Simulation summary

formula & space group & system & functional & remark & hole effective mass m$_{h}$* harmonically averaged over directions [m₀] \\
\hline
Ge2 Hf1 O8 Zr1 & I$\bar{4}$, no. 82 & - & r²SCAN & doubtful & 1.446 \\
As2 Pb1 S4 & Pnma, no. 62 & at 3 GPa & mBJ & - & 0.765 \\
I2 In1 Na1 O6 & Pc, no. 7 & (001)-plane biaxial strain: -1.5% & GGA-PBEsol & doubtful & 1.309 \\
Li2SrNb2O7 & I4/mmm & -3% biaxial strain in the (001) plane & GGA-PBEsol & doubtful: the differences between the cells may be largely numerical noise or rounding & 1.701 \\
SnS$_{2}$ (tin sulfide) & - & ultrathin sheet, biaxially strained in plane by +3% & rSCAN & doubtful & 1.824 \\
As4 Br1 Cl1 I2 Se4 & - & ultrathin sheet & GGA-PBEsol & - & 0.969 \\
Mn1 O3 Si1 & R$\bar{3}$, no. 148 & - & LDA+U & doubtful & 1.803 \\
NaAuO2 & C2/m & - & r²SCAN & doubtful & 2.504 \\
O4 Se2 Ti3 & C2, no. 5 & - & GGA-PBE & - & 1.573 \\
Mo3 Se2 Te6 W1 & P$\bar{6}$m2, no. 187 & - & WC & doubtful & 1.401 \\
Cl1 Li1 N1 Y1 & R3m, no. 160 & - & LDA & - & 1.742 \\
Na3SbSeS3 & R3m & -2.25% biaxial strain in the (0001) plane & LDA & - & 0.866 \\